First-principles data

rev-vdW-DF2 gives atomic N adsorbed on Al-terminated NiAl(100) a closest N(ads)–Al(surf) contact of 2.01 angstrom and a closest N(ads)–Ni(surf) contact of 2.19 angstrom.